Calculations on H replacing O (H_O) (site 2 of 5) in Ba2TiSnO6 [#25] (doped with 8.33% hydrogen) with r²SCAN (remark: doubtful) yield a calculated max. energy gap near E_F of 2.344 eV and a calculated energy separation between the highest filled and lowest empty states of 0.000 eV.